## PbGe2SnTe5 in P3m1, P3m1 ordering, 10% unlike pairs
rev-vdW-DF2 results
density of states within about 0.4 eV of the Fermi level: 0.537 states/eV per atom
energy relative to the P3m1 order with 20% unlike pairs: 5.032 meV/atom

## Rb2Ag2SiGeO6 in C2
MACE-MPA-0+D3(BJ) (machine-learned potential) results
volume: 16.2 Å³/atom

## TaMoSiN in R3m, 1.5 GPa
SCAN results
density of states within about 0.2 eV of the Fermi level: 0.451 states/eV per atom
mean Fermi velocity: 3.877 10⁵ m/s

## NiAs-type CrTe, +1% [11-20] uniaxial strain
r²SCAN results
net magnetic moment: 2.00 μB/atom
expt.: unstrained CrTe (P63/mmc): saturation moment per atom = 1.2 μB